Calculations on the formation of In(CH$_{2}$)(CH$_{3}$)$_{2}$ and HCl from In(CH$_{3}$)$_{3}$ and a free Cl atom via gas-phase abstraction with r²SCAN-D4//ωB97X-D3(BJ) yield a reaction enthalpy at 298 K of -26.5 kJ/mol.

With transition-state theory on r²SCAN+rVV10, we obtain for the reaction C6H6N* + H2O → aniline + OH* at a full inhibitor layer of aniline (bound by aniline → C6H6N* + ½ H2; 2.0 per nm²) on bare Co(0001) (1.47 nm² cell, gas at 10 Pa) (remark: this method missed its lab check on layers' densities and losses; an unconfirmed saddle; includes a rearrangement of the surface; the loss may only thin the layer; the reference surface isn't in its lowest form; the saddle covers only part of the step; the top comes before the co-reactant splits; with estimated vibrations) a log10 of the net rate per site in s⁻¹, ignoring competing reactions (150 °C) of 1.5, a log10 of the net rate per site in s⁻¹, ignoring competing reactions (250 °C) of 2.6, a log10 of the net rate per site in s⁻¹, ignoring competing reactions (350 °C) of 3.3 and a log10 of the net rate per site in s⁻¹, ignoring competing reactions (450 °C) of 3.7.

Calculations on CHCHCHCHCHO/Rh(111) with rev-vdW-DF2 yield a net Bader charge on the adsorbate of -0.61 e, a work function change on adsorption (one adsorbate per 1.01 nm²) of -0.78 eV and a highest harmonic wavenumber of the adsorbate of 3035 cm-1.

With r²SCAN+rVV10, we obtain for a free-standing (010) film of 6 cation layers cut from monoclinic (P21/c) HfO2 (with 2 NH3 taken up on each face per 26 Å² cell) (remark: not checked against measurements) a change from the bulk in the spacing between cation layers 1 and 2 (counted from the surface, mean of both faces) of 0.0 %, a change from the bulk in the spacing between cation layers 2 and 3 (counted from the surface, mean of both faces) of 0.2 % and a change from the bulk in the spacing between cation layers 3 and 4 (counted from the surface, mean of both faces) of -0.1 %.

With LAK on r²SCAN geometries, we obtain for a Zn atom (neighbours O at 1.92, 1.96, 1.99 and 2.02 Å; nearest metal Ga at 3.07 Å; 2.33 Å from the defect) at an O vacancy (charge +1; the missing O was bonded to 1 In, 1 Ga and 1 Zn; nearest metals Ga at 1.9 Å, Zn at 2.3 Å, In at 2.6 Å, Zn at 3.0 Å and In at 3.5 Å) in amorphous multicomponent oxide with In, Ga and Zn cations in a mole ratio of 4:2:3 (remark: not checked against measurements; a learned potential made the glass; it may ionize in a larger cell; the isotropic part lacks core polarization; this form is never the stable one in HSE06) an isotropic ⁶⁷Zn hyperfine coupling of -10.6 MHz, a principal ⁶⁷Zn hyperfine value (smallest in size) of -6.4 MHz, a principal ⁶⁷Zn hyperfine value (middle in size) of -12.0 MHz and a principal ⁶⁷Zn hyperfine value (largest in size) of -13.6 MHz.

Calculations on Pca2₁ Hf$_{0.5}$Zr$_{0.5}$O$_{2}$ with 12.5% Ce on the cation sites (cell and ions relaxed to zero stress, single Hf$_{14}$Zr$_{14}$Ce$_{4}$O$_{64}$ SQS cell, single-domain state, 1 along the long axis, 3 along P measured from the fluorite phase) with DFT-r2SCAN (remark: not checked against measurements) yield a piezoelectric constant e33 of -1.47 C/m², a piezoelectric constant e31 of -1.75 C/m², a piezoelectric constant e32 of -1.56 C/m², a piezoelectric constant e15 of -0.23 C/m² and a piezoelectric constant e24 of 0.66 C/m².

With LAK on r²SCAN geometries, we obtain for an O atom (bonded to 3 In and 1 Zn; 3.14 Å from the defect) at an O vacancy (charge +2; the missing O was bonded to 3 In and 1 Zn; nearest metals In at 2.4 Å, Zn at 2.5 Å, In at 2.6 Å, In at 2.6 Å and In at 3.4 Å) in amorphous multicomponent oxide with In, Ga and Zn cations in a mole ratio of 2:1:1 (remark: such values missed their lab check; a learned potential made the glass) a quadrupole coupling C_Q of ¹⁷O of -2.48 MHz.

Calculations on an extra Al atom in amorphous SiO2 (charge +2, Fermi level at mid-gap, mean over cells' lowest sites) with PBEsol on r²SCAN geometries (remark: not checked against measurements; a learned potential made the glass; charge or spin leaves the guest in some cells) yield a solution energy (against bulk Al) of 2.67 eV and a solution energy (against a free Al atom) of -1.14 eV.

With HISS, we obtain for a substitutional nitrogen impurity (N_O) in an amorphous oxide of Ga and Zn in the atomic ratio 2:1 (O site originally coordinated by two Ga (1.83, 1.94 Å) and one Zn (2.09 Å), Fermi level at the CBM, referenced to ½N$_{2}$ and ½O$_{2}$) (remark: a learned potential made the glass; not checked against measurements, and a related check on crystals missed; one site in one model; includes a lasting rearrangement of the glass) a formation energy (charge +1) of 7.46 eV.

Calculations on Sn at the coincidence heterointerface formed by Ta-terminated trigonal Ta$_{2}$N(0001) and Cu(111) (1 solute per 0.72 nm², 13:9 surface unit cell match, twist angle 13.9°, Ta$_{2}$N strain -1.2% and -1.2%) with DFT-PBEsol (remark: the same calculation in r2SCAN missed its lab check; an idealized interface, with no sites tried inside the Ta2N; the conductor would break within itself first) yield a Rice-Wang change in the work of separation per solute atom (negative if embrittling) (solute on the Ta2N fracture surface) of -1.24 eV.

Calculations on a Zn atom (bonded to 3 O and 1 H; to 4 O without the defect; 1.69 Å from the defect) at an O vacancy holding two H (charge 0; as two H on metals; the missing O was bonded to 1 Ga and 3 Zn; nearest metals Zn at 1.7 Å, Zn at 1.9 Å, Zn at 1.9 Å, Ga at 2.4 Å and In at 3.5 Å) in amorphous multicomponent oxide with In, Ga and Zn cations in a mole ratio of 1:2:1 with DFT-r2SCAN (remark: not checked against measurements; a learned potential made the glass; includes a lasting rearrangement of the glass; with the core hole its sign may differ) yield an initial-state Zn 1s binding-energy shift (relative to its element's mean in the defect-free film) of 0.52 eV and an initial-state Zn 1s binding-energy shift (relative to the same atom without the defect) of 0.74 eV.

Calculations on an O atom (neighbours Ga at 1.85 Å (which has 4 O), Zn at 2.02 Å (4 O), In at 2.23 Å (4 O), In at 2.34 Å (6 O); 2.58 Å from the defect) at an O vacancy (charge +1; the missing O was bonded to 1 In, 1 Ga and 1 Zn; nearest metals In at 2.1 Å, Zn at 2.2 Å, Ga at 2.5 Å, Zn at 3.4 Å and Zn at 3.5 Å) in amorphous multicomponent oxide with In, Ga and Zn cations in a mole ratio of 2:1:2 with HSE06 on r²SCAN geometries (remark: a learned potential made the glass; it may ionize in a larger cell; this form is never the stable one in HSE06) yield a net s spin on the atom (in its PAW sphere) of 0.006 electrons and a net p spin on the atom (in its PAW sphere) of 0.051 electrons.

With HSE06-D3(BJ)//r²SCAN+rVV10, we obtain for MoCl5 adsorbed on a full inhibitor layer of ethanol (bound by EtOH + OH* → C2H5O* + H2O; 3.4 per nm²), less one molecule per cell, on amorphous SiO$_{2}$ with 4.1 OH per 100 Å² of surface (surface cell area 1.45 nm²) (remark: not checked against measurements; one patch of a glass that a learned potential made; the slab has a lower form) a molecular adsorption energy (negative if bound) of -1.12 eV.

With rev-vdW-DF2, we obtain for an ordered monolayer of the aminosilane C22H49NSi (O-H* + R-SiMe2(NMe2) → O-SiMe2R* + HNMe2, R = octadecyl) on hydroxylated α-Al$_{2}$O$_{3}$(0001) surface with 15.3 bridging OH groups per nm² (surface density 2.04 molecules per nm², 2 in each cell) (remark: this kind of calculation missed its lab check) a monolayer thickness (from the uncoated surface's top atom to the molecules', not counting H) of 11.8 Å.

With harmonic transition-state theory on RPBE//rev-vdW-DF2, we obtain for SiHCl* → SiCl* + H* on the Si-terminated NiSi$_{2}$(111) surface a log10 of the forward rate constant in s⁻¹ (200 °C) of 9.6, a log10 of the forward rate constant in s⁻¹ (300 °C) of 10.2, a log10 of the forward rate constant in s⁻¹ (400 °C) of 10.7 and a log10 of the backward rate constant in s⁻¹ (300 °C, per site at unit coverages) of 10.1.

With r²SCAN+rVV10, we obtain for Gd-doped wurtzite AlN with Gd on 16.7% of cation sites ((0001)-oriented film at -2% biaxial strain, single Al$_{40}$Gd$_{8}$N$_{48}$ special quasirandom structure, monodomain) (remark: not checked against measurements) a piezoelectric constant e33 of 1.19 C/m², a piezoelectric constant e31 of -0.75 C/m², a piezoelectric constant e15 of -0.58 C/m² and a piezoelectric constant e31,f of a clamped film of -1.18 C/m².

Calculations on Pd$_{2}$Si (space group P-62m) (0.2 atomic percent excess palladium) with RPBE + transition-state theory with r²SCAN vibrations (remark: the same calculation in r2SCAN missed its lab check on diffusion in compounds; the crystal distorts easily, so it may depend on the cell; a lower path may exist) yield a Arrhenius activation energy at 300 °C of the net-transport (not tracer) diffusivity of Si (along c) of 0.38 eV.

Calculations on MoF$_{6}$ adsorbate on a clean TiN(100) substrate (non-dissociative adsorption, θ = 0.86 nm⁻²) with r²SCAN+rVV10 yield a shortest bond from adsorbate Mo to surface N of 2.11 Å, a shortest bond from adsorbate F to surface Ti of 1.99 Å and a largest change in Mo-F bond length on adsorption of 0.279 Å.

Calculations on MoOCl$_{2}$* → MoOCl* + Cl* on the Si-terminated Mo$_{5}$Si$_{3}$(110) surface with r²SCAN+rVV10//rev-vdW-DF2 (remark: this method puts whole depositions too far uphill) yield a reaction energy (each species adsorbed separately) of -0.09 eV.

With r²SCAN + one-dimensional multiphonon theory with HSE06 coupling, we obtain for substitutional Ru on the Zr site in monoclinic O$_{2}$Zr (space group P2$_{1}$/c) (total magnetic moment 3 μB for q = +1 and 2 μB for q = 0) (remark: from an extrapolated curve; other routes probably dominate; such values missed their lab check badly, and real capture can be far faster) a direct multiphonon capture cross-section at 300 K (electron capture at charge +1) of 3.1e-24 cm².

Calculations on the K–Hf pair (neutral atoms, isolated) (lowest-energy electronic solution found, vs. two non-interacting atoms) with scalar-relativistic PBE0 (remark: not checked against measurements; lacks spin-orbit coupling, which matters here) yield an interaction energy (1.6 Å apart) of 14.49 eV, an interaction energy (1.8 Å apart) of 7.033 eV, an interaction energy (2 Å apart) of 3.536 eV, an interaction energy (2.2 Å apart) of 1.842 eV, an interaction energy (2.4 Å apart) of 0.933 eV and an interaction energy (2.6 Å apart) of 0.396 eV.

With harmonic transition-state theory on rev-vdW-DF2, we obtain for the fragmentation of adsorbed RuH$_{2}$(PF$_{3}$) into RuH$_{2}$ and PF$_{3}$ adspecies on Al-terminated RuAl(100) (remark: this method missed its lab check on barriers) a log10 of the forward rate constant in s⁻¹ (200 °C) of -4.3, a log10 of the forward rate constant in s⁻¹ (300 °C) of -1.1 and a log10 of the forward rate constant in s⁻¹ (400 °C) of 1.1.

With rev-vdW-DF2, we obtain for NH3 adsorbed on Cu(100), with half a layer of Cl in fourfold hollows (c(2×2)) (coverage 0.99 per nm², intact) (remark: not checked against measurements) an adsorption energy (negative if bound) of -0.15 eV.

Calculations on an O atom (bonded to 2 In and 1 Zn; 3.08 Å from the defect) at an O vacancy holding one H (charge +1; as H on metal; the missing O was bonded to 2 In and 1 Ga; nearest metals Ga at 1.7 Å, In at 2.0 Å, In at 2.4 Å, Ga at 3.3 Å and Zn at 3.8 Å) in a-InGaZnO$_{4}$ at a low density of 4.75 g/cm³ with DFT-r2SCAN (remark: such values missed their lab check; a learned potential made the glass) yield a quadrupole coupling C_Q of ¹⁷O of 5.42 MHz and a field-gradient asymmetry η of 0.53.

With harmonic transition-state theory on r²SCAN+rVV10//rev-vdW-DF2, we obtain for the AlH(CH$_{3}$)$_{2}$Cl* + TiCl$_{3}$* ⟶ Al(CH$_{3}$)$_{2}$Cl* + TiHCl$_{3}$* step at the Al-terminated γ-TiAl (110) slab (remark: the same calculation in rev-vdW-DF2 missed its lab check on barriers; a bond is so stretched that an adsorbate may be little more than its pieces; the energy of spin polarization is rev-vdW-DF2's; the barrier may be far too high, as the path may not begin at the reactant's lowest pose; the path may not begin at the reactant's pose; no saddle, as the path falls straight to the products; the slab's lower magnetic state isn't used) a log10 of the forward rate constant in s⁻¹ (200 °C, per site at unit coverages) of 6.3, a log10 of the forward rate constant in s⁻¹ (300 °C, per site at unit coverages) of 7.4 and a log10 of the forward rate constant in s⁻¹ (400 °C, per site at unit coverages) of 8.2.

With transition-state theory on r²SCAN+rVV10, we obtain for methylsilane adsorbed on a-Si$_{3}$N$_{4}$ with an areal density of 4.3 per nm² for NH$_{2}$ and 4.3 per nm² for NH (surface cell area 1.16 nm², p = 10 Pa) (remark: not checked against measurements; one patch of a glass that a learned potential made; the slab has a lower form) a log10 of the equilibrium fractional coverage by the intact molecule, ignoring reactions (250 °C) of -8.4.

With ωB97X-D3(BJ), we obtain for gaseous SnCl3(OAc)⁻ (doublet, anion of: (acetato)trichlorotin) a smallest Cl-Sn-O angle of 85 degrees, a largest Cl-Sn-O angle of 147 degrees and a O-Sn-O angle of 54 degrees.

Calculations on the surface reaction BH$_{2}$F_ads → BHF_ads + H_ads on single-crystal Mo(321) with r²SCAN+rVV10//rev-vdW-DF2 (remark: not checked against measurements) yield a reaction energy (each species adsorbed separately) of -0.67 eV.

Calculations on RuO(OH)/Ru(10-11) with optB88-vdW//rev-vdW-DF2 (remark: the same calculation in rev-vdW-DF2 missed its lab check) yield a formation energy (against Ru(s), H2O(g) and H2(g)) of -0.70 eV.

With DFT-r2SCAN, we obtain for a Si vacancy in 4H-CSi (space group P6$_{3}$mc) (Si(h) site, total magnetization 2 μ_B (q = 0) and 3 μ_B (q = -1), metastable structure at q = 0) (remark: may be a broken-symmetry spin state; such values missed their lab check) an emission width at 0 K (electron capture at charge 0) of 0.31 eV and an emission width at 0 K (hole capture at charge -1) of 0.31 eV.

Calculations on the gas-phase dissociative electron attachment e⁻ + Ir(C5Me5)(C2H4)2 → Ir(C2H4)2 + C5Me5⁻ with r²SCAN-D4//ωB97X-D3(BJ) (remark: not checked against measurements) yield a thermochemical threshold energy at 0 K of 2.47 eV.

Calculations on an O atom (bonded to 1 Ga and 2 Zn; 1.92 Å from the defect) at an O vacancy (charge +2; the missing O was bonded to 1 Ga and 3 Zn; nearest metals Zn at 2.1 Å, Zn at 2.4 Å, Ga at 2.5 Å, Ga at 2.9 Å and Zn at 3.2 Å) in amorphous multicomponent oxide with In, Ga and Zn cations in a mole ratio of 1:3:6 with LAK on r²SCAN geometries (remark: such values missed their lab check; a learned potential made the glass; the structure isn't a minimum in HSE06; includes a lasting rearrangement of the glass) yield a quadrupole coupling C_Q of ¹⁷O of 4.73 MHz.